Simulation summary

| compound | symmetry | system | functional | remark | result |
|---|---|---|---|---|---|
| magnesium hafnium beryllium boride (Mg₃HfBe₂B₂₆) | No. 1 | - | r²SCAN+rVV10 | - | volume 8.3 A^3/atom |
| ZnB₄O₇ | No. 63 | gap: G0W0, wavelength: 193, thickness: 500 | r²SCAN with independent particles and G0W0's gap, at long wavelengths | - | n(0) (IPA) 1.68; static birefringence Δn (IPA) 0.021 |
| Sc4TiN5 | I4/mmm | - | r2SCAN meta-GGA | 100% if the elements aren't told apart | area fraction of the dominant facet family in the Wulff shape 67 % |
| (010)-oriented CrWSiO₈ surface | No. 20 | - | r²SCAN+rVV10 | - | depth of the valence band maximum below the vacuum level in semilocal DFT 8.89 eV; semi-local DFT electron affinity (EA) 7.21 eV |
| aluminum selenide (Al₂Se₃) | No. 44 | - | HSE06 hybrid DFT | - | net spin moment 0.00 μB/atom |
| cobalt ruthenium silicide (CoRu₂Si₃) | No. 19 | - | r2SCAN meta-GGA | - | maximum atomic magnetic moment μ_max 1.01 μ_B; spontaneous magnetization 0.16 T; absolute value of the spin polarization at EF 52 %; min(E_non-FM) − EFM 22 meV per magnetic atom |
| GeSCl₂ | No. 33 | - | HSE06 hybrid DFT | - | calculated minimum direct band gap 4.87 eV; density 2.02 g/cc |
| zirconium aluminum silicide (Zr₂AlSi) | No. 38 | (110) facet | r2SCAN meta-GGA | - | electron work function 4.26 eV |